Calculations on ZnFeIrO6 [P-31c, no. 163] with r2SCAN+U yield a Vzz at the O nucleus of -7.60 ×10²¹ V/m², an O-site field-gradient asymmetry parameter of 0.14, a magnitude of CQ(O) of 4.70 MHz and a highest ν_NQR(O) of 1.41 MHz. With r2SCAN+U, we obtain for Cr3W(PO4)6 [P1, no. 1] an effective density of states in the valence band at 300 K of 5.1e+20 cm^-3, a VB1–VB2 splitting in the spin channel of the VBM of 0.01 eV and an absolute VBM↑–VBM↓ separation of 0.48 eV.